Calculated properties

At the r2SCAN meta-GGA level, an interstitial helium atom (Heᵢ) in ordered Zr₀.₅Ti₁.₅C [P3̄m1, trigonal] shows a He binding energy (one added atom) of -1.75 eV, a change in cell volume induced by one extra helium atom of 3.9 Å3 and a change in total magnetization of the cell upon insertion of one He atom of 0.84 Bohr magnetons.